rev-vdW-DF2 run on Ir(211) with adsorbed CCHCHC finished: Bader net charge Q_ads = -0.70 e, adsorption-induced work function change at a coverage of one adsorbate per 1.09 nm² = -0.28 eV, maximum harmonic vibrational wavenumber of the adsorbate = 3072 cm-1
rev-vdW-DF2 run on CH2OH adsorbed on Mo(321) finished: Bader net charge Q_ads = -0.42 e, adsorption-induced work function change at a coverage of one adsorbate per 1.11 nm² = -0.24 eV, maximum harmonic vibrational wavenumber of the adsorbate = 3396 cm-1
rev-vdW-DF2 run on Ru(0001) with adsorbed RuF finished: Bader net charge Q_ads = -0.16 e, adsorption-induced work function change at a coverage of one adsorbate per 1.02 nm² = 0.55 eV, maximum harmonic vibrational wavenumber of the adsorbate = 618 cm-1
r2SCAN+rVV10 run on H2 on AlN(0001) with the top Al atoms 75% NH2- and 25% NH3-covered, coverage 1.00 per nm², intact (remark: the slab has an unscreened polarization field) finished: sum of the net atomic Bader charges over the adsorbate = -0.01 e, vacuum level shift upon adsorption = 0.02 eV
r2SCAN+rVV10 run on BH3-adsorbed α-cristobalite SiO2 (101) surface, 4.9 single silanol groups/nm², coverage 0.61 per nm², intact finished: sum of the net atomic Bader charges over the adsorbate = -0.01 e, vacuum level shift upon adsorption = 0.33 eV
r2SCAN+rVV10 run on PH3 at the CH3-terminated Si(111) surface, one CH3 per topmost Si, coverage 0.87 per nm², intact finished: sum of the net atomic Bader charges over the adsorbate = 0.00 e, vacuum level shift upon adsorption = -0.06 eV
rev-vdW-DF2 run on adsorbed SiIN(CH3)2 on Si–Ti-terminated C54-TiSi2(131) (lattice constants ordered a < b < c) (remark: a bond is so stretched that an adsorbate may be little more than its pieces; some starts fell apart, so it may be short-lived) finished: Bader net charge Q_ads = -0.69 e, adsorption-induced work function change at a coverage of one adsorbate per 1.11 nm² = -0.17 eV, maximum harmonic vibrational wavenumber of the adsorbate = 3022 cm-1
rev-vdW-DF2 run on Rh(111) with adsorbed CH2NC(CH3)NC finished: Bader net charge Q_ads = -0.48 e, adsorption-induced work function change at a coverage of one adsorbate per 1.01 nm² = -0.75 eV, maximum harmonic vibrational wavenumber of the adsorbate = 3066 cm-1